DFT results

| Crystal | Symmetry | Case | Functional | Remark | Result |
|---|---|---|---|---|---|
| zinc-blende aluminum arsenide | F-43m, No. 216 | Sn_Al center, charge state +1, free-carrier scattering neglected, defect concentration 1 × 10²⁰ cm⁻³ | PBEsol (partly with r2SCAN force constants) + T-matrix and Boltzmann transport | the same calculation in r2SCAN missed its lab check on dopants that give free carriers; the defect's scattering is probably a little low | mean phonon-defect scattering rate from the force-constant change alone (0.5 THz) 0.0012 ns⁻¹; mean phonon-defect scattering rate from the force-constant change alone (1 THz) 0.038 ns⁻¹; mean phonon-defect scattering rate from the force-constant change alone (1.5 THz) 0.29 ns⁻¹; mean phonon-defect scattering rate from the force-constant change alone (2 THz) 2.2 ns⁻¹; mean phonon-defect scattering rate from the force-constant change alone (3 THz) 16 ns⁻¹; mean phonon-defect scattering rate from the force-constant change alone (4 THz) 7.2 ns⁻¹ |
| substitutional nitrogen impurity (N_O) in an amorphous oxide of In and Zn in the atomic ratio 1:2 | - | O position, pre-defect bond distances (Å): 2.00 (Zn), 2.08 (In), 2.09 (Zn), 2.09 (In) | DFT-HSE06 | a learned potential made the glass; not checked against measurements, and a related check on crystals missed; one site in one model; may include the glass's own relaxation | transition level above valence band (+1/-1) 1.76 eV |
| amorphous SiO2 with 4.1 OH per nm² | - | reaction MoOF4 → MoOF3* + F* at a full inhibitor layer of (dimethylamino)trimethylsilane (bound by SiMe3(NMe2) + H* → SiC3H9* + C2H7N; 2.8 per nm²), 1.45 nm² cell, gas at 10 Pa | transition-state theory on ωB97M-V//r2SCAN+rVV10 | not checked against measurements; an unconfirmed saddle; one patch of a glass that a learned potential made; the slab has a lower form; with estimated vibrations | log10 of the rate constant of the reaction from the adsorbed state in s⁻¹ (400 °C) 3.4 |
| bare Ru(0001) | - | reaction [C5H9O2]* + Ru(EtCp)2 → EtCp* + [C5H9O2]Ru(EtCp)* (Ru(EtCp)2 = bis(ethylcyclopentadienyl)ruthenium) at a full inhibitor layer of pivalic acid (bound by tBuCOOH → C5H9O2* + ½ H2; 3.8 per nm²), 1.57 nm² cell, gas at 10 Pa | transition-state theory on r2SCAN+rVV10 | not checked against measurements; from a constrained structure, not a true saddle; the final products' energy is unknown; with estimated vibrations | log10 of the net rate per site in s⁻¹, ignoring competing reactions (150 °C) -53.3; log10 of the net rate per site in s⁻¹, ignoring competing reactions (250 °C) -43.5; log10 of the net rate per site in s⁻¹, ignoring competing reactions (350 °C) -36.7 |
| AlN (10-10) face with all top aluminum sites singly occupied by NH2 and all top nitrogen sites singly occupied by hydrogen | - | Al atom (in CH3AlCl; bonded to C and Cl, and to 2 N of the surface) of the adsorbed product of the step N-H* + AlMe2Cl → N-AlMeCl* + CH4, surface coverage 1.08 nm⁻² | r2SCAN+rVV10 | the product may have lower forms | bond length Al-C 1.97 Å; bond length Al-Cl 2.20 Å; shortest bond length Al-N (to the surface) 1.91 Å; longest bond length Al-N (to the surface) 1.93 Å; height above the adsorbate-free surface's top heavy atom 0.1 Å |
| Si0.5Ge0.5(100)-(2×1), with one H on each dimer atom | - | etch step (*Ge)GeF3 + HF(g) + H2O(g) → *GeH + GeF4(g) + H2O(g) (HF breaking the last Ge-Ge back bond, with H2O as the proton's relay; once the site has reacted with 2 HF), periodic surface cell, 1.22 nm² in area | ωB97M-V//r2SCAN+rVV10 | not checked against measurements; one random arrangement of the alloy | co-adsorption energy of both molecules before reaction (negative if bound) -0.93 eV; reaction energy (from the separated reactants to the separated products) 0.42 eV; reaction energy (from the separated reactants to the adsorbed products, before desorption) 0.40 eV; desorption energy of both gaseous products 0.02 eV |
| cuprite (cuprous oxide) | - | Si_Cu center, atoms exchanged with reservoirs of the pure elements | rev-vdW-DF2 with HSE06 band edges | not checked against measurements | formation energy with Fermi level in mid gap 0.06 eV; most stable charge with Fermi level in mid gap 1 e |
| structurally amorphous Ti5Si3 | - | formed by rapid cooling of the melt | DFT-PBEsol | a learned potential made the glass | density 4.37 g/cm³; volume change from the P63/mcm crystal with as many atoms (uncertain by 0.5 points or more) 2.1 % |